First-principles data

Formula, Space group, Case, Method, Magnetic moment [μB per atom]
RhCo, R3̄m, at 4 GPa, PBE+rVV10L, 1.07
Co4N, P-43m, -, DFT-PBE, 0.73
TiGa₃O₆, R3, -, PW91, 0.09
Rb3MnGe2O7, C2/c, -, PBE+U, 0.31
ordered Na₀.₅Li₀.₅MnO₂, Imma, -, DFT (r2SCAN), 1.00
Pd₂AgRu, Fm3̄m, -, DFT-PBE, 0.72
Fe₃Co₅, Pm, -, DFT-PBEsol, 1.98
FePtNi₂, Cmmm, -, DFT-PBEsol, 1.10
RbCu2FeF6, Fm-3m, -, DFT (r2SCAN), 0.50
RuCo6Ni, Pm, -2.25% uniaxial strain along [001], DFT-PBEsol, 1.21
WReSe₄, P6̄m2, at 2 GPa, PBE+D3(BJ), 0.00
Fe3C2Ge, P63/mmc, -, LAK, 0.58
MnAl, Pm-3m, +3% shear strain between [110] and [001], DFT (r2SCAN), 1.65
CoPtAl₂, P4/mmm, -, revTPSS, 0.20
Mn2CoNi, Pmmm, -, rVV10, 0.06
Sr2Mn2ZnPb3, I4mm, -, DFT-PBEsol, 0.82